Calculated properties

Calculations on the (101) surface of RhW in #123 (11.2 Å thick layer) with MVS yield a density of electronic states g(E) within roughly 0.2 eV on either side of the Fermi level of 0.752 states/eV per atom.
Calculations on Co₃Ta in #139 with r²SCAN yield a density of electronic states g(E) within roughly 0.2 eV on either side of the Fermi level of 0.869 states/eV per atom, a mean carrier speed at the Fermi energy of 3.019 10⁵ m/s, a near-E_F spin polarization of -66.09 % and a largest local magnetic moment (spin contribution) of 1.261 μ_B.